Simulation summary

[HSE06] Pt4Ag (10-11) [R-3m], 9.5 Å thick film (remark: doubtful: it includes the strain energy of another functional's geometry): surface energy γ = 1.76 J/m²
[PBEsol] Pt6Ni5P (001) [Immm], 11.5 Å thick film: surface energy γ = 2.26 J/m²